formula  system  functional  remark  quadrupole coupling C_Q of ¹¹⁵In [MHz]
amorphous InGaZnO4  In atom (bonded to 6 O; 3.62 Å from the defect) at an O vacancy (charge +2; the missing O was bonded to 2 Ga and 1 Zn; nearest metals Zn at 1.9 Å, Ga at 2.1 Å, Ga at 2.7 Å, In at 3.6 Å and Ga at 3.8 Å)  HSE06 on r2SCAN geometries  such values missed their lab check, which had only other elements; a learned potential made the glass; includes a lasting rearrangement of the glass  -328